PET-MAD-S 1.6 (machine-learned potential) run on cubic Ti3Sn (space group Pm-3m) finished: volume = 18 Å³ per atom